r²SCAN+rVV10 predicts that the etch step (*O)SiF3 + HF(g) → *OH + SiF4(g) (HF breaking the last Si-O back bond; once the site has reacted with 2 HF) on amorphous SiO2 slab with an areal density of 4.1 OH per nm² (reactant-state bonds at one Si centre: r(Si–F) = 1.56/1.57/1.57 Å, r(Si–O) = 1.60 Å, cell area = 1.45 nm²) (remark: not checked against measurements; a better way to the gas may need less; one patch of a glass that a learned potential made; one site of one small amorphous model; the surface is metastable, as it has a lower form) has a desorption energy of the product molecule of 0.41 eV.